a-InGaZnO₄ at a low density of 4.75 g/cm³, metal atom (of those within 4 Å) whose 1s level changes most at an O vacancy (charge +2) | DFT-r2SCAN (remark: such values missed their lab check; a learned potential made the glass; some sites include a lasting rearrangement of the glass) | site-averaged magnitude of the ⁶⁷Zn NMR quadrupolar coupling C_Q (14 such Zn sites): 45.3 MHz | min abs(C_Q) of ⁶⁷Zn over 14 sites where the atom is Zn: 14.7 MHz | maximum magnitude of the ⁶⁷Zn quadrupolar coupling constant C_Q over 14 sites where that atom is Zn: 57.5 MHz | 1σ dispersion in the magnitude of C_Q (e²qQ/h) for ⁶⁷Zn over 14 zinc sites: 13.3 MHz | size of the quadrupole coupling C_Q of ⁶⁷Zn, mean over the 10 sites where it's bonded to 3 O: 52.3 MHz | size of the quadrupole coupling C_Q of ⁶⁷Zn, mean over the 4 sites where it's bonded to 4 O: 27.9 MHz